{"formula": "BaZn3O4", "sg": "P21/m", "xc": "HSEsol", "energy of formation [eV/atom]": -1.82}
{"formula": "Pt7RhO15F", "sg": "P31", "xc": "B3LYP", "energy of formation [eV/atom]": -0.56}
{"formula": "monoclinic Ba₃CaMgSi₂N₆", "sg": "Cc, monoclinic", "xc": "r2SCAN", "energy of formation [eV/atom]": -1.18}
{"formula": "tetragonal Mn₇Si₁₂", "sg": "I4₁22, tetragonal", "xc": "r2SCAN", "energy of formation [eV/atom]": -0.23}